First-principles data

1. zinc-blende CdTe, scandium substituting for cadmium, charge +1, atom: Te with 1 Sc at 2.81 Å and 3 Cd at 2.90 Å, 2.8 Å from the defect: DFT-r2SCAN ground-state partial charge on tellurium from Bader analysis -0.81 e, change in Te Bader charge relative to the perfect crystal -0.21 e